Mg2TiSiO6 (Cm) was studied in PBE, where its mean first-shell distance at the Ti site equals 1.747 Å.